Calculated properties

formula	space group	case	theory	result
PtNiSi2	Pmc21	neutral Ni vacancy, 32-atom cell	r²SCAN+rVV10	DOS within ~0.4 eV of E_F 0.251 states/eV per atom
Y2BiO2	I4/mmm	neutral Y interstitial, 25-atom cell, from the pure elements	r2SCAN meta-GGA	defect formation enthalpy ΔH_f 3.69 eV